Computed values

crystal, system, functional, remark, QCC C_Q for In-115 [MHz]
low-density a-InGaZnO4 (ρ = 5.53 g/cm³), "In atom (bonded to 5 O; to 6 O without the defect; 2.23 Å from the defect) at an O vacancy (charge +2; the missing O was bonded to 1 In and 3 Zn; nearest metals Zn at 2.1 Å, In at 2.2 Å, Zn at 2.7 Å, Zn at 2.8 Å and Ga at 3.3 Å)", HSE06 on r²SCAN geometries, "such values missed their lab check, which had only other elements; a learned potential made the glass", -243